[LDA] AgTl intermetallic (P4/mmm, tetragonal): bulk modulus = 70 GPa
[PET-MAD-S 1.6 (machine-learned potential)] YAl2N3 (P-3m1): bulk modulus = 208 GPa